DFT results

r2SCAN ΔSCF on r2SCAN+rVV10 geometries gives an O atom (bonded to 2 H, and to Si of the surface) of intact adsorbed H2O on clean Si-Co-Si trilayer-terminated CoSi₂(111) (coverage 0.91 per nm²) (remark: its lab check passed, but had no case like this) an O 1s core-level binding energy relative to EF (calibrated against one experimental peak) of 534.11 eV.
DFT-PBEsol gives Ca-doped polar orthorhombic Hf₀.₅Zr₀.₅O₂ (Pca2₁) with Ca on 3.12% of cation sites and charge-compensating vacancies on 1.56% of O sites ((001) film at -1% biaxial strain, one quasi-random Zr16Hf15CaO63 cell, uniform polarization reversal with the polar and spacer layers swapping roles) (remark: not checked against measurements) an energy barrier for polarization reversal of 54.7 meV per formula unit, an energy of the polarization-reversed state with respect to the starting state, for a fixed dopant arrangement of 20.5 meV per formula unit and a spontaneous polarization Ps (half the switched charge along c) of 52.8 μC/cm2.
r2SCAN+rVV10 predicts that Mn adatom on a free-standing 1H-WSe₂ monolayer containing a single top-layer Se vacancy (at the transition state for passing through) has a height above the mid-plane of the sheet of -0.28 Å, an electrons lost by Mn according to Bader charge analysis of 0.42 e, a site-projected moment of Mn (Hirshfeld scheme) of 1.50 μB, a net magnetic moment (spin) of 1 μB, a shortest Mn–W interatomic distance of 2.30 Å and a shortest Mn–Se interatomic distance of 2.38 Å.
DFT-r2SCAN predicts that (Y, Ta)-codoped t-HfO₂ (P42/nmc) with dopants on 12.5% and 12.5% of cation sites, respectively (stress-free, one quasi-random Hf24Y4Ta4O64 cell) (remark: the same calculation in r2SCAN+rVV10 missed its lab check; the tetragonal cell is distorted, and is tetragonal only on average; functionals disagree widely) has a mean static dielectric constant at fixed strain of 66.6, an ε_min^S (static, smallest principal value) of 23.3, an intermediate principal value of the clamped static dielectric tensor of 48.5 and a maximum principal static dielectric constant, strain-clamped of 128.0.
optB88-vdW//rev-vdW-DF2 gives CH2N(CH)CH2 adsorbed on Pt(111) (remark: the same calculation in rev-vdW-DF2 missed its lab check) a formation energy relative to CH₄(g), NH₃(g) and H₂(g) of 3.36 eV.
rev-vdW-DF2//r2SCAN+rVV10 predicts that methoxo(methyl)bis(methylcyclopentadienyl)hafnium adsorbed on a-Si₃N₄ slab terminated by NH₂ (4.3 nm⁻²) and NH (4.3 nm⁻²) (1.16 nm² cell) (remark: not checked against measurements; one patch of a glass that a learned potential made; the slab has a lower form) has an E_ads of the molecule (negative = bound) of -0.92 eV.
DFT-PBEsol gives wurtzite AlN alloyed with Zn and Zr at 8.33% and 8.33% of the cation sites, respectively ((0001) film at -1% biaxial strain, one quasi-random Al40Zn4Zr4N48 cell) (remark: the same calculation in r2SCAN+rVV10 missed its lab check) an electromechanical coupling factor kt² of 7.3 %.
RPBE on r2SCAN+rVV10 geometries predicts that an orthorhombic (Pca2_1) Hf₀.₅Zr₀.₅O₂(001) ferroelectric capacitor with Mo(110) electrodes at zero bias (8 cation planes thick, ordered alloy, bcc Mo strained to fit the film, abrupt single-domain model, polarization counted from cubic fluorite, with 1 O removed for each outermost cation at its top interface) (remark: not checked against measurements; such voltages were far off in lab checks, mostly with the wrong sign) has a built-in voltage Vbi (top minus bottom electron barrier, D = 0) of -0.59 V.
r2SCAN+rVV10 predicts that HCOOH adsorbed on OH-terminated amorphous Al₂O₃ (7.2 OH nm⁻²) (coverage 0.90 per nm², intact) (remark: one small patch, and a learned potential made the glass; the surface is metastable, as it has a lower form; at best metastable, as a reacted form is lower in r2SCAN+rVV10) has a surface preparation energy (distortion to the adsorption geometry) of 0.49 eV, an adsorbate contribution to the deformation energy of 0.21 eV, an interaction energy of the deformed adsorbate and surface of -1.99 eV, a ΔEc,nl on adsorption (nonlocal dispersion term) of -0.19 eV, a ΔZPE of adsorption of 0.06 eV and a highest harmonic wavenumber of the adsorbate of 3093 cm⁻¹.
r2SCAN ΔSCF on r2SCAN+rVV10 geometries gives a C atom (in C4H10In; bonded to 2 H, C and In; one of 2 alike) of reacted InEt3 (split into C4H10In (on O) and C2H5 (on In)) on pristine am-InGaZnO₄ surface (coverage 0.86 per nm²) (remark: its lab check passed, but had no case like this; one small patch, and a learned potential made the glass; other products may be lower) a C 1s BE (vs. E_vac of the adsorbate-free surface, one-point calibration to experiment) of 289.65 eV.
r2SCAN+rVV10 predicts that a surface Cu atom (bonded to 9 Cu, and to Cl of the adsorbate; level with the adsorbate-free surface's top heavy atom; one of 3 alike) beside reacted SiHCl3 (split into Cl2HSi (on Cu) and Cl (on Cu)) on bare Cu(111) (coverage 1.14 per nm²) (remark: other products may be lower) has a minimum Cu–Cu bond length of 2.50 Å, a max. Cu-Cu bond distance of 2.58 Å and an interatomic distance of the Cu-Cl bond (substrate to adsorbate) of 2.39 Å.
RPBE ΔSCF on r2SCAN+rVV10 geometries predicts that a C atom (bonded to O and Mo; one of 5 alike) of intact adsorbed Mo(CO)6 on pristine TiN (100) facet (coverage 0.86 per nm²) (remark: its lab check passed, but had no case like this; a charge-transfer final state, so the main line may lie higher) has a C 1s core-level binding energy relative to EF (calibrated against one experimental peak) of 286.32 eV.
DFT-HSE06 predicts that Pt_Si–As_Si in Si (charge -1, spin 1, about C3v symmetry, nucleus: Pt with 3 Si at 2.31 Å and 1 As at 2.42 Å, part of the defect and with the most spin) (remark: transition-metal guests' couplings missed their lab check; the ground state is unsure; sensitive to the k-mesh; much of the isotropic part may be the PAW potential's error; the orbital term is left out, and may be large) has an isotropic ¹⁹⁵Pt hyperfine coupling constant A_iso of -321 MHz.
DFT-r2SCAN predicts that a H_C center in diamond (C) (charge +1, H relaxed off the site) has a H off-site displacement Δr of 0.63 Å.
DFT-PBEsol predicts that hexagonal Zn₄NaSb₃ (P6₃/mmc) (r2SCAN structure) (remark: its Fermi surface is small, so slight doping could change this greatly; it has a gap, or nearly one, in some functional, so may be no metal) has a ⟨vF⟩ of 4.69 ×10⁵ m/s.
RPBE//r2SCAN+rVV10 predicts that the removal of one surface atom as AlF3(g) on initially bare AlN(10-10), after adsorbing 8.6 F per nm² (0.93 nm² cell) (remark: not checked against measurements; a rebuilt layer, which a real surface needn't reach; an upper bound) has a removal energy at the easiest site found, with any ligands taken from the surface of 5.69 eV.
rev-vdW-DF2//r2SCAN+rVV10 gives bis(dimethylamino)dimethylsilane adsorbed on W (110), bare (1.13 nm² cell) (remark: this method missed its lab check on desorption) an E_ads of the molecule (negative = bound) of -1.60 eV.
HSE06//r2SCAN+rVV10 gives the removal of one surface atom as MgF2(g) on initially bare MgO(100) surface at HF coverage of 2.8 nm⁻² (1.41 nm² cell) (remark: not checked against measurements; a rebuilt layer, which a real surface needn't reach; an upper bound) a removal energy at the easiest site found, with any ligands taken from the surface of 3.81 eV.
ωB97X-D3(BJ) predicts that the transition state of the gas-phase reaction Ru(dmbd)(CO)2 + SiH3NHSiH3 → RuH(N(SiH3)2)(dmbd)(CO)2 (singlet path; second reactant: a molecular model of an imide bridge; surface modeled: silicon nitride; dmbd: 2,3-dimethylbutadiene) has a magnitude of the imaginary vibrational frequency of 1105 cm⁻¹ and a net Hirshfeld charge on the first reactant moiety of 0.32 e.
rev-vdW-DF2 with spin-orbit coupling predicts that a 60°-aligned MoS₂ (bottom)/WS₂ (top) heterobilayer with stacking order AbA-CbC (sites lettered from the bottom, anions in capitals, strained to a common lattice, doped by two symmetric gates, carriers at 300 K, atoms held fixed) (remark: not checked against measurements; rough if the carriers fill a light pocket) has a Fermi level relative to the valence band maximum at a hole density of 3×10¹³ cm⁻² of -59 meV, a Fermi level relative to the valence band maximum at a hole density of 1×10¹³ cm⁻² of -4 meV, a Fermi level relative to the valence band maximum at a hole density of 0.3×10¹³ cm⁻² of 35 meV, a Fermi level relative to the conduction band minimum at an electron density of 0.3×10¹³ cm⁻² of -35 meV, a Fermi level relative to the conduction band minimum at an electron density of 1×10¹³ cm⁻² of -5 meV and a Fermi level relative to the conduction band minimum at an electron density of 3×10¹³ cm⁻² of 14 meV.
rev-vdW-DF2 with spin-orbit coupling gives a stack of MoSe2, WSe2 and WSe2 (bottom to top) in AbA BaB CbC stacking (sites lettered from the bottom, anions in capitals, strained to a common lattice) (remark: not checked against measurements) a layer-projected weight of the conduction band minimum (CBM) on layer 2 from the bottom of 40 % and a layer-projected weight of the conduction band minimum (CBM) on layer 3 from the bottom of 20 %.
r2SCAN ΔSCF on r2SCAN+rVV10 geometries gives a C atom (bonded to 3 H and C; one of 2 alike) of intact adsorbed acetone on bare (0001)-oriented ruthenium surface (coverage 0.99 per nm²) a C 1s core-level binding energy relative to EF (calibrated against one experimental peak) of 284.41 eV.
HSE06 (partly with r2SCAN force constants) + T-matrix and Boltzmann transport predicts that a Mo_Al center in AlAs (charge +1, 2 unpaired electrons, no free-carrier scattering, 1e20 defects/cm³) (remark: the same calculation in r2SCAN missed its lab check on dopants that give free carriers; the defect's scattering is probably a little low; leaves out scattering by the defect's spin or reorientation) has a suppression of the phonon thermal conductivity at 300 K of 60 % and a 300 K thermal resistivity rise due to defects of 15 m K/kW.
PBE0-D3(BJ)/SMD//B3LYP-D4 gives aqueous Ga-P scission with HF as the etching species (Ga(OH)₂(H₂O)-PH₂ cluster for GaP) (2 further explicit waters, etchant at 1 mol/L, a path on which the metal first binds the new group) (remark: this method missed its lab check; the change with temperature is unreliable; the metal has fewer neighbors than in many solids, so may react far more easily than its film; the metal may hold too few waters; ωB97M-V's barriers on metals are below measured ones) a decadic logarithm of the Eyring–Polanyi rate per bond in s⁻¹ at 80 °C with etchant at 1 mol dm⁻³ of 4.3.